Simulation summary

DFT-r2SCAN predicts that an O atom (neighbours Zn at 2.05 Å (which has 4 O), In at 2.17 Å (5 O), In at 2.19 Å (3 O), In at 2.30 Å (6 O); 2.94 Å from the defect) at an O vacancy (charge 0; the missing O was bonded to 2 In and 1 Zn; nearest metals In at 1.8 Å, Zn at 2.2 Å, In at 2.5 Å, Ga at 3.3 Å and In at 3.6 Å) in low-density a-InGaZnO4 (ρ = 4.75 g/cm³) (remark: not checked against measurements; a learned potential made the glass; includes a lasting rearrangement of the glass; with the core hole its sign may differ) has an O 1s binding energy shift in the initial-state approximation, relative to the O mean in the pristine film of 0.68 eV and an initial-state contribution to the O 1s binding energy shift, referenced to the same atom with no defect present of 0.58 eV.